Calculations on an O vacancy near the interface of monoclinic HfO2 with its (001) face on amorphous SiO2 (a-SiO2 side, 1.9 Å from interface 2, site with 2 Si nearest neighbors) with TASK (remark: one site in one model; shallow levels aren't counted; a nearby site is lower; a lower state of another sort isn't counted) yield a stable charge with the Fermi level at the VBM of monoclinic HfO2 of 2 e and a stable charge with the Fermi level at the CBM of monoclinic HfO2 of 0.00 e.